DFT results

PBEsol run on trigonal FeCoNi2 (space group P-3m1) finished: volume = 10.6 Å³/atom
r²SCAN run on cubic Ca6SnSiNF (space group F-43m) finished: volume = 22.6 Å³/atom